Calculated properties

compound	space group	system	method	result
hexagonal La3Ni2PtAl3	#189	(20-21)-oriented surface, spin-restricted	r2SCAN	surface energy 1.13 J/m2
monoclinic Ge2Si5H2	#6	-	r²SCAN+D4	calculated band gap 1.10 eV